formula	symmetry	case	functional	result
rhombohedral Ni9 Ti1 Y1 Zr1	R3m	(0001) in-plane biaxial strain of +2%	DFT (LDA)	density of states within about 0.4 eV of the Fermi level 1.125 states/eV per atom
orthorhombic B4 Ru1 U1	Cmmm	uniaxial strain ∥ [001]: +3%, transverse dimensions constant	DFT (r2SCAN)	density of states within about 0.4 eV of the Fermi level 0.892 states/eV per atom; energy relative to the unstrained cell 11.90 meV/atom; uniaxial stress, positive in tension 12.10 GPa